{"formula": "Ni4Ga2Ge5(01-12) surface", "sg": "R-3m, No. 166", "case": "NSP calculation", "xc": "DFT (PBEsol)", "WF [eV]": 4.51}
{"formula": "Sc3ON2(001) surface", "sg": "Immm, No. 71", "xc": "r2SCAN meta-GGA", "WF [eV]": 1.50}
{"formula": "LaZn3As3(001) surface", "sg": "C2/m, No. 12", "xc": "r2SCAN meta-GGA", "WF [eV]": 5.20}
{"formula": "Mn5Co24(110) surface", "sg": "I-43m, No. 217", "xc": "r2SCAN meta-GGA", "WF [eV]": 4.47}
{"formula": "Co5Si(10-11) surface", "sg": "P6_3/mmc, No. 194", "xc": "r2SCAN meta-GGA", "WF [eV]": 4.68}
{"formula": "Li2Zr5N7(001) surface", "sg": "I4/mmm, No. 139", "xc": "DFT (PBEsol)", "WF [eV]": 3.43}
{"formula": "V6TcRu(104) surface", "sg": "I4/mmm, No. 139", "xc": "r2SCAN meta-GGA", "WF [eV]": 3.94}
{"formula": "Li2PtAl(110) surface", "sg": "F-43m, No. 216", "xc": "r2SCAN meta-GGA", "WF [eV]": 3.87}
{"formula": "Hf2GeN(10-12) surface", "sg": "P6_3/mmc, No. 194", "xc": "r2SCAN meta-GGA", "WF [eV]": 3.96}
{"formula": "Li2RhBi", "sg": "F-43m", "case": "(210) surface", "xc": "r²SCAN+rVV10", "WF [eV]": 3.74}
{"formula": "Rh4Pd2Pt(0001) surface", "sg": "R-3m, No. 166", "xc": "r2SCAN meta-GGA", "WF [eV]": 4.98}
{"formula": "TbIr3B2", "sg": "P6/mmm", "case": "(21-31) surface", "xc": "r2SCAN meta-GGA", "WF [eV]": 4.36}
{"formula": "Ti2Al5Ge(111) surface", "sg": "P-4m2, No. 115", "xc": "r2SCAN meta-GGA", "WF [eV]": 4.19}
{"formula": "Hf4Sn2C3(0001) surface", "sg": "P-3m1, No. 164", "xc": "r2SCAN meta-GGA", "WF [eV]": 5.17}
{"formula": "Y3Pd4(11-20) surface", "sg": "R-3, No. 148", "xc": "r2SCAN meta-GGA", "WF [eV]": 3.81}
{"formula": "SrPdSi(201) surface", "sg": "P2_13, No. 198", "xc": "r2SCAN meta-GGA", "WF [eV]": 3.54}
{"formula": "Sc2SiTe", "sg": "R-3m", "case": "(10-17) surface", "xc": "r2SCAN meta-GGA", "WF [eV]": 4.54}
{"formula": "La2Pt", "sg": "Pnma", "case": "(013) surface", "xc": "r2SCAN meta-GGA", "WF [eV]": 2.54}
{"formula": "Ti2Ta2AlC3", "sg": "P63/mmc", "case": "(10-10) surface", "xc": "r2SCAN meta-GGA", "WF [eV]": 4.21}
{"formula": "Ti2Mo2ZnC3", "sg": "P63/mmc", "case": "(10-10) surface", "xc": "r2SCAN meta-GGA", "WF [eV]": 4.18}
{"formula": "Cu6Ge(21-37) surface", "sg": "R-3m, No. 166", "xc": "r2SCAN meta-GGA", "WF [eV]": 4.66}
{"formula": "Au2Al3Pb(0001) surface", "sg": "P-3m1, No. 164", "xc": "r2SCAN meta-GGA", "WF [eV]": 3.91}
{"formula": "YPtAs", "sg": "P63/mmc", "case": "(11-28) surface", "xc": "r2SCAN meta-GGA", "WF [eV]": 3.94}
{"formula": "Re7MnB16(11-22) surface", "sg": "P-6m2, No. 187", "xc": "r2SCAN meta-GGA", "WF [eV]": 4.78}